| Formula | Symmetry | Theory | Result |
|---|---|---|---|
| NaO3RbTi | C2/c, monoclinic | GW (G₀W₀@r2SCAN) | calculated minimum direct energy gap 6.36 eV; quasiparticle weight at the valence band maximum 0.76; QP weight at the CBM 0.76; calculated E_gap with SO coupling 6.31 eV; calculated minimum direct band gap with spin-orbit coupling 6.36 eV |
| C11H13BrO | P21 | HSE06 hybrid DFT | calculated minimum direct energy gap 5.03 eV; calculated E_gap with SO coupling 4.88 eV |
| BrCl3PdRb2 | Amm2, orthorhombic | r2SCAN+rVV10 | calculated minimum direct energy gap 1.67 eV |
| Cs2HgAlBr5 | I4mm | HSE06 hybrid DFT | calculated minimum direct energy gap 4.01 eV; calculated E_gap with SO coupling 3.80 eV; calculated minimum direct band gap with spin-orbit coupling 3.88 eV |